Formula; Space group; Case; Functional; Remark; Result
Cu2O; Pn-3m, #224; Ni_i defect; HSE06; -; "closest nickel–oxygen distance, charge state +1 1.88 Å; closest nickel–oxygen distance, charge state 0 1.83 Å"
amorphous Ga2O3 (a-Ga2O3); -; "Ga atom (with a share of the trapped electrons; neighbours O at 1.91, 2.03, 2.05 and 2.11 Å; nearest metal Ga at 2.41 Å; 4.09 Å from the defect) at interstitial H (charge -1; as a hydroxyl; nearest metals Ga at 2.5 Å, Ga at 2.6 Å, Ga at 2.6 Å, Ga at 2.7 Å and Ga at 3.0 Å)"; LAK on r2SCAN geometries; "such values missed their lab check; a learned potential made the glass; metals trap two of the electrons, and in HSE06 such forms are almost never as stable as charge +1"; "⁷¹Ga quadrupole coupling constant (C_Q) -24.9 MHz; electric field gradient asymmetry parameter 0.23"
gaseous GaHF; -; name: fluorohydridogallium; ωB97M-V//ωB97X-D3(BJ); -; "Ga 4p character of the added electron's orbital in the geometry-optimised anion 40 %; Ga 4s character of the added electron's orbital in the geometry-optimised anion 28 %; H 1s character of the added electron's orbital in the geometry-optimised anion 22 %; F 2p character of the added electron's orbital in the geometry-optimised anion 6 %; root-mean-square orbital radius r_rms of the excess electron (relaxed anion) 2.0 Å"
otherwise clean Si(001)-2×1; -; "reaction SnH2* → Sn* + H2(g) (elimination from an adsorbed fragment; the group's H leaves with one of its own H atoms) bridging neighbouring atoms of two dimers in one row (Si and Si), 2.36 nm² cell"; RPBE//r2SCAN+rVV10; "not checked against measurements; a state with two lone dangling bonds may have a lower, spin-polarized form"; "ΔE_rxn (separated products) -0.18 eV; reaction energy, final state = products on the surface before desorption -0.15 eV; E_des of the gaseous product -0.03 eV"
otherwise H-passivated 4H-SiC(0001) surface with bilayer-high steps; -; reaction SiH2(g) + CH3* → CH2(SiH3)* (insertion in a surface bond) at a surface C atom at a step's edge, co-adsorbed H on an adjacent C, slab supercell with 2.62 nm² surface area per side; HSE06-D3(BJ)//r2SCAN+rVV10; not checked against measurements; "activation barrier from the adsorbed state 1.26 eV; reverse reaction barrier 2.82 eV"
CuAu-ordered Ga0.5Al0.5As; -; Sb_As defect, ordered alloy, chemical potentials referenced to the elemental phases; HSE06; not checked against measurements; "formation energy with the Fermi level at midgap 0.80 eV; stable charge state q at midgap E_F 0.00 e; formation energy in the 0 charge state with the Fermi level at the valence band maximum 0.80 eV"
amorphous In-Ga-Zn oxide (In:Ga:Zn = 2:1:2); -; "O atom (of a hydroxyl; neighbours Zn at 1.90 Å (which has 4 O), In at 2.10 Å (6 O); H at 1.011 Å; 1.01 Å from the defect) at interstitial H (charge -1; as a hydroxyl; nearest metals Zn at 2.3 Å, Zn at 2.4 Å, In at 2.5 Å, In at 2.7 Å and In at 3.3 Å)"; LAK ΔSCF on r2SCAN geometries; "a learned potential made the glass; metals trap two of the electrons, and in HSE06 such forms are almost never as stable as charge +1; includes a lasting rearrangement of the glass; without the cell's charged background, about 0.2 eV higher per unit of positive charge"; O 1s core-level binding energy shift relative to the O average in the defect-free film 0.43 eV
Li/Sc co-substituted wurtzite ZnO with cation-site fractions of 4.17% Li and 4.17% Sc; -; zero stress, one Zn44Li2Sc2O48 special quasirandom structure (SQS), single-domain; r²SCAN; not checked against measurements; "elastic stiffness constant C11 199 GPa; elastic stiffness constant C12 121 GPa; elastic stiffness constant C13 107 GPa; elastic stiffness constant C33 199 GPa; elastic stiffness constant C44 38 GPa"